ωB97M-V/SMD//B3LYP-D4 predicts that the second transition state for Si–O bond breaking in SiO2 wet etching by aqueous F⁻ (cluster model Si(OSiH3)3-OH) (3 further explicit waters, etchant at 1 mol/L, associative path; at this point: Si-O breaks and H transfer) has a Si-O Wiberg bond order (bond to the leaving group) of 0.04, an intrinsic atomic orbital charge on the central Si of 1.99 e and an intrinsic atomic orbital charge on the leaving O of -0.85 e.
ωB97M-V/SMD//B3LYP-D4 predicts that the second intermediate in the aqueous cleavage of the Si-O bond of Si(OH)2F-OSiH3 (a cluster model of SiO2) by water (helped by H2PO4⁻) (3 further explicit waters, etchant at 1 mol/L, associative path; at this point: adduct) has a Si-O Wiberg bond order (bond to the leaving group) of 0.50, an intrinsic atomic orbital charge on the central Si of 1.90 e and an intrinsic atomic orbital charge on the leaving O of -1.00 e.
ωB97M-V/SMD//B3LYP-D4 predicts that the second intermediate in the aqueous cleavage of the Si-O bond of SiH(OSiH3)2-OSiH3 (a cluster model of hydrogen silsesquioxane) by HF (3 further explicit waters, etchant at 1 mol/L, associative path; at this point: adduct) has a Si-O Wiberg bond order (bond to the leaving group) of 0.35, an intrinsic atomic orbital charge on the central Si of 1.68 e, an intrinsic atomic orbital charge on the leaving O of -0.85 e and a Si-F Wiberg bond order (new bond) of 0.51.
ωB97M-V/SMD//B3LYP-D4 gives the second intermediate in the aqueous cleavage of the Si-O bond of SiF3-OAs(OH)2 (a cluster model of arsenic-doped oxide) by HF (3 further explicit waters, etchant at 1 mol/L, associative path; at this point: adduct) a Si-O Wiberg bond order (bond to the leaving group) of 0.53, an intrinsic atomic orbital charge on the central Si of 1.98 e and an intrinsic atomic orbital charge on the leaving O of -0.90 e.
ωB97M-V/SMD//B3LYP-D4 predicts that the second transition state in the aqueous cleavage of the Si-O bond of Si(OSiH3)2(OH)-OSiH3 (a cluster model of SiO2) by water (helped by NH4⁺) (3 further explicit waters, etchant at 1 mol/L, associative path; at this point: H transfer) has a Si-O Wiberg bond order (bond to the leaving group) of 0.42, an intrinsic atomic orbital charge on the central Si of 1.86 e and an intrinsic atomic orbital charge on the leaving O of -0.91 e.
ωB97M-V/SMD//B3LYP-D4 gives the second transition state in the aqueous cleavage of the Si-O bond of Si(CH(CH3)2)(OH)2-OSiH3 (a cluster model of a low-k film or a silane's monolayer) by HF (3 further explicit waters, etchant at 1 mol/L, associative path; at this point: H transfer) a Si-O Wiberg bond order (bond to the leaving group) of 0.41, an intrinsic atomic orbital charge on the central Si of 1.80 e and an intrinsic atomic orbital charge on the leaving O of -0.92 e.
ωB97M-V/SMD//B3LYP-D4 predicts that the second intermediate in the aqueous cleavage of the Si-O bond of SiF3-OSi(OH)3 (a cluster model of SiO2) by water (helped by H2PO4⁻) (3 further explicit waters, etchant at 1 mol/L, associative path; at this point: adduct) has a Si-O Wiberg bond order (bond to the leaving group) of 0.67, an intrinsic atomic orbital charge on the central Si of 2.00 e and an intrinsic atomic orbital charge on the leaving O of -1.03 e.
ωB97M-V/SMD//B3LYP-D4 gives the first intermediate in the aqueous cleavage of the Si-O bond of Si(OH)F2-OH by HF with H3O⁺ (3 further explicit waters, etchant at 1 mol/L, its parts already together, associative path; at this point: adduct) a Si-O Wiberg bond order (bond to the leaving group) of 0.64, an intrinsic atomic orbital charge on the central Si of 2.02 e and an intrinsic atomic orbital charge on the leaving O of -0.84 e.
ωB97M-V/SMD//B3LYP-D4 gives the second transition state (TS2) on the pathway in which HF2⁻ attacks Si(OH)3-OSi(OH)3 (a cluster representing SiO2) in water and breaks its Si–O bond (1 further explicit water, etchant at 1 mol/L, associative path; at this point: Si-O breaks and H transfer) a Si-O Wiberg bond order (bond to the leaving group) of 0.36, an intrinsic atomic orbital charge on the central Si of 1.93 e and an intrinsic atomic orbital charge on the leaving O of -0.92 e.
ωB97M-V/SMD//B3LYP-D4 predicts that the intermediate in the aqueous cleavage of the Si-O bond of Si(OH)3-OB(OH)2 (a cluster model of borosilicate glass) by F⁻ (3 further explicit waters, etchant at 1 mol/L, associative path; at this point: adduct) has a Si-O Wiberg bond order (bond to the leaving group) of 0.54, an intrinsic atomic orbital charge on the central Si of 1.92 e, an intrinsic atomic orbital charge on the leaving O of -0.90 e and a Si-F Wiberg bond order (new bond) of 0.47.
ωB97M-V/SMD//B3LYP-D4 predicts that the second intermediate in the aqueous cleavage of the Si-O bond of Si(OH)3-OSi(OH)3 (a cluster model of SiO2) by water (helped by H3PO4) (3 further explicit waters, etchant at 1 mol/L, associative path; at this point: adduct) (remark: a structure keeps a stray imaginary mode) has a Si-O Wiberg bond order (bond to the leaving group) of 0.40, an intrinsic atomic orbital charge on the central Si of 1.88 e and an intrinsic atomic orbital charge on the leaving O of -0.87 e.
ωB97M-V/SMD//B3LYP-D4 gives the second TS of hydrolytic Si–O bond scission by H2O in aqueous Si(OSiH3)2Cl-OSiH3 (a molecular model of SiO2) (3 further explicit waters, in pure water, associative path; at this point: H transfer) a Si-O Wiberg bond order (bond to the leaving group) of 0.58, an intrinsic atomic orbital charge on the central Si of 1.72 e and an intrinsic atomic orbital charge on the leaving O of -1.02 e.